We ran r²SCAN on WTcCo2B2 (Pmc21) and found that its calculated density is 11.78 g/cc, its energy relative to the most stable decomposition products is 4 meV/atom, its cohesive energy Ec is 6.33 eV/atom and its electronic density of states at the Fermi level N(EF) is 0.57 per eV per atom.
When GaFeCdCaO5 (#19) is calculated with r²SCAN+U, the shear modulus is 60 GPa and the modulus of elasticity in tension is 159 GPa.
We ran r²SCAN+rVV10 on the (21-30) surface of actinium iodide (AcI3) (#176) and found that its specific surface energy is 0.20 J/m2.
We ran r²SCAN on Zr5Ta4C5N4 (I4/mmm) and found that its bulk modulus B is 275 GPa.